Crystal & Symmetry & Case & measured & Functional & Remark & Result \\
\hline
TiRh3 & Pm-3m & - & a = 3.822 Å (Cu3Au type) & RPBE & - & length of lattice vector a 3.8737 angstrom \\
otherwise H-covered Si(001)-2×1 & - & reaction BH2* + H* → BH* + H2(g) (elimination from an adsorbed fragment; the group's H leaves with the other site's H) at the two atoms of one dimer (Ge-BH2 and Ge-H), 2.36 nm² cell & - & ωB97M-V//r²SCAN+rVV10 & not checked against measurements; other bonds change too; the initial surface has a lower form; the surface rearranged as it relaxed & ΔE_rxn (separated products) 1.55 eV; pre-desorption reaction energy (to adsorbed products) 1.52 eV \\
amorphous mixed oxide of indium, gallium and zinc in the atomic proportions 4:2:3 & - & O atom (bonded to 1 In and 2 Ga; 2.46 Å from the defect) at an O vacancy (charge +2; the missing O was bonded to 1 Ga and 2 Zn; nearest metals Zn at 2.0 Å, Ga at 2.1 Å, Zn at 2.3 Å, In at 3.5 Å and Ga at 3.6 Å) & - & LAK on r²SCAN geometries & such values missed their lab check; a learned potential made the glass & ¹⁷O QCC (C_Q) 5.13 MHz \\
ordered Hf0.5Zr0.5O2 & Pc, #7 & native oxygen interstitial (O_i), polar orthorhombic phase, Hf and Zr in alternate (001) planes, charge -1, spin 1/2, about C1 symmetry, nucleus: O with 2 Hf at 2.02 to 2.10 Å and 1 Zr at 2.24 Å, 3.92 Å from the atom with the most spin & - & DD-PBE0 on HSE06 geometries & this charge is never the stable one & isotropic part of the ¹⁷O hyperfine tensor -2.07 MHz; b(¹⁷O) in A∥ = a + 2b -3.30 MHz; ¹⁷O NQCC 1.98 MHz; net spin within the atom's Voronoi cell 0.017 electrons \\
gaseous Al(N(CH3)2)2Cl & - & - & - & ωB97X-D3(BJ) & - & total dipole moment 2.26 D \\
Pt & Fm-3m, #225 & Pt-site Ti at the energy barrier top for 1/6[11-2] shear on (111) & - & PBEsol on r²SCAN geometries & not checked against measurements; the reference site may not be converged & ΔE_seg (site adjacent to the fault plane, nearest position, negative = segregation favored) -0.004 eV; E_seg at the most stable site near the fault, negative for binding -0.068 eV \\
gas-phase dissociation MnMe → Mn + CH3 & - & - & - & r²SCAN-D4//ωB97X-D3(BJ) & not checked against measurements; a ground state's spin is unsure & bond dissociation energy at 0 K 1.66 eV \\
amorphous organosilicate dielectric (SiCOH) with a CH2 bridge fraction of 0.25 (model composition Si32C16O48H32) & - & reaction Si-O + HCl → Si-Cl + H-O of one molecule with one Si-O bond, post-reaction structure for a 1.62 Å scissile bond chosen as representative, where the attacked silicon had 4 O ligands and the leaving oxygen bound 2 Si at 144° to the bond & - & r²SCAN+rVV10 & the glass is a bond-switching model; the attacked bond doesn't fully break & Bader charge on Si at the site of attack 3.21 e; QTAIM charge of the leaving O atom -1.51 e; net Bader charge on the reacting molecule's Cl -0.76 e; QTAIM charge of the transferred H atom 0.68 e \\
unmodified (001) face of monoclinic-phase HfO2 & - & etch step *Hf + *OH + HBr(g) → *Hf-Br + H2O(g) (HBr turning OH into H2O; once the site has reacted with 1 HBr), in-plane supercell area: 1.06 nm2 & - & RPBE//r²SCAN+rVV10 & not checked against measurements; a higher saddle may lie on the way; a lower path may exist; the reference surface relaxed to a lower form; the saddle covers only a later part of the step; the surface is metastable, as it has a lower form & reaction barrier with respect to the adsorbed reactant 0.21 eV; transition state energy with respect to the separated reactants 0.20 eV; effective barrier including desorption, defined as the largest rise from any state to a later state 0.21 eV \\
Si & - & arsenic–chlorine defect pair (As_Si–Cl_i), q = 0 & - & r2SCAN & such values missed their lab check; one k-point can split like atoms by about 0.3 eV; the frozen core may make Si's shifts 10 to 20% too large & initial-state E_B(defective) − E_B(pristine) for Si 2p, averaged over 3 atoms 4.2 Å from the defect center -0.03 eV; initial-state Si 2p core-level shift ΔE_B with respect to the perfect crystal for the atom at 4.4 Å from the defect centre 0.00 eV; initial-state E_B(defective) − E_B(pristine) for Si 2p, averaged over 2 atoms 4.5 Å from the defect center -0.01 eV; initial-state E_B(defective) − E_B(pristine) for Si 2p, averaged over 2 atoms 5.9 Å from the defect center -0.20 eV; initial-state Si 2p core-level shift ΔE_B with respect to the perfect crystal for the atom at 6.1 Å from the defect centre -0.23 eV; initial-state Si 2p core-level shift ΔE_B with respect to the perfect crystal for the atom at 6.3 Å from the defect centre -0.17 eV \\
Sb on the Si site at the (114)[1-10] symmetric tilt grain boundary in C11b WSi2 & - & Si-site substitution, d = 2.6 Å from the GB plane, GB area per solute 0.82 nm² & - & r2SCAN & not checked against measurements & bulk-to-segregation-site energy difference for the solute, substitutional in bulk WSi2 as reference (negative = exothermic segregation) -0.24 eV \\
amorphous form of InGaZnO4 & - & In atom (bonded to 6 O; 3.72 Å from the defect) at an O vacancy holding one H (charge +1; as H on metal; the missing O was bonded to 1 In, 1 Ga and 1 Zn; nearest metals Ga at 2.0 Å, Zn at 2.0 Å, In at 2.5 Å, Zn at 3.2 Å and In at 3.4 Å) & - & r2SCAN & not checked against measurements; a learned potential made the glass; without the cell's charged background, about 0.2 eV higher per unit of positive charge; with the core hole its sign may differ & initial-state In 1s core-level shift (CLS) from the mean In binding energy in the defect-free film -0.30 eV; initial-state contribution to the In 1s binding energy shift, referenced to the same atom with no defect present -0.04 eV \\
Si2ON2 & Cmc21, #36 & interstitial cobalt (Co_i) & - & r²SCAN with HSE06 band edges & a lower state may be missing; less sure for a partly filled d or f shell; a charge may not be stable; the host's gap may be too narrow & charge-state transition level (1+/0) referenced to the VBM 4.43 eV; charge-state transition level (1+/0) under the CBM 2.18 eV; charge-state transition level (0/1−) referenced to the VBM 4.48 eV; charge-state transition level (0/1−) under the CBM 2.13 eV \\
Mo (110), bare & - & reaction Hf(NMe2)4 → C8H23HfN4* + H* (by C-H scission; Hf(NMe2)4 = tetrakis(dimethylamido)hafnium) at a full inhibitor layer of ethanol (bound by EtOH → C2H5O* + ½ H2; 5.9 per nm²), 1.54 nm² periodic slab model & - & r²SCAN+rVV10 & not checked against measurements; an unconfirmed saddle & E_TS relative to the separated reactants 0.91 eV; energy barrier with respect to the adsorbed state 1.55 eV; shift of the transition-state energy by the inhibitor, inhibited less uninhibited surface, each at its best site 4.16 eV \\
wurtzite GaN with B on 12.5% of the cation sites & - & stress-free, one quasi-random Ga42B6N48 cell, uniform polarization reversal through the layered hexagonal structure & - & r2SCAN & the same calculation in r2SCAN+rVV10 missed its lab check; real films switch at far lower fields & intrinsic coercive field from the maximum slope of the switching path, forward 35.9 MV/cm; intrinsic coercive field from max. dE/dP along the path, backward switching 35.9 MV/cm \\
aqueous cleavage of the Al-O bond of [Al(OH)3-OSi(OH)3]⁻ (a cluster model of a silicate of Al) by H2O2 (keeping its O-O bond) & - & microsolvated by 3 extra waters, 1 mol/L etchant, metal binds the entering ligand first & - & ωB97M-V/C-PCM//B3LYP-D4 & this method missed its lab check; the change with temperature is unreliable; the metal has fewer neighbors than in many solids, so may react far more easily than its film; the metal may hold too few waters; ωB97M-V's barriers on metals are below measured ones; forms with a further bridge, which can be much lower, were left out & log10 of the reaction rate per bond in 1/s from the Eyring equation at 80 °C with 1 M etchant -0.3 \\